Calculated properties

Task: estimate the PBEsol on HSE06 geometries result for the point defect N_{Ga} in wurtzite GaN (charge -1, spin 1/2, about Cs symmetry, nucleus: Ga with 4 N at 1.86 to 1.97 Å, 3.45 Å from the atom with the most spin).
Answer: ⁶⁹Ga quadrupolar coupling constant CQ -25.2 MHz and Voronoi spin population of the atom 0.002 electrons